Simulation summary

formula; space group; method; density of states N(E) averaged over approximately E_F ± 0.4 eV [states/eV per atom]; polycrystalline shear modulus in the Voigt-Reuss-Hill approximation [GPa]; Young's modulus (Voigt–Reuss–Hill average) [GPa]; VRH Poisson's ratio; polycrystalline longitudinal sound velocity [km s⁻¹]; polycrystalline shear wave velocity [km s⁻¹]
Hf3NiGe2; Pnma; GGA-PBEsol; 0.587; 77.16; 197.3; 0.279; 4.609; 2.554